Formula, Space group, System, Functional, Remark, Result
double perovskite TaLa2NaO6, -, strained +1.5% in shear between [010] and [100], DFT (r2SCAN), without LO-TO splitting, maximum zone-center phonon frequency (no LO-TO splitting) 738 1/cm
monoclinic Ga2SbTe3Se, Cm, -, hybrid DFT (HSE06), doubtful: the cell and its end members may not have kept one structure, Ga2SbSe4–Ga2SbTe4 mixing energy (I4/m endmembers as reference) -0.081 meV/atom